{"compound": "alpha-aluminum(III) oxide", "system": "F on the O site adjacent to an interstitial H atom, net spin 1 μB at charge +3 and 0 μB at charge +2, in a metastable form at charge +3", "method": "HSE06", "remark": "the pair isn't bound at some charges; from an extrapolated curve; such values missed their lab check", "Franck–Condon energy EFC in final charge state +3, from the ground-state geometry of initial charge state +2 [eV]": 1.27, "Huang-Rhys parameter for charge state +3, from the relaxed geometry of charge state +2": 19}
{"compound": "diamond cubic elemental silicon", "system": "substitutional Pt dopant adjacent to an interstitial F atom, net spin 0 μB at charge +1 and 1 μB at charge 0, in a metastable form at charge +1", "method": "r2SCAN", "remark": "such values missed their lab check", "Franck–Condon energy EFC in final charge state +1, from the ground-state geometry of initial charge state 0 [eV]": 0.10, "Huang-Rhys parameter for charge state +1, from the relaxed geometry of charge state 0": 5.0, "effective vibrational energy ħΩ of the charge +1 state along the +1/0 configuration coordinate [meV]": 19, "Franck–Condon energy EFC in final charge state 0, from the ground-state geometry of initial charge state +1 [eV]": 0.10, "Huang-Rhys parameter for charge state 0, from the relaxed geometry of charge state +1": 5.1, "effective vibrational energy ħΩ of the charge 0 state along the +1/0 configuration coordinate [meV]": 19}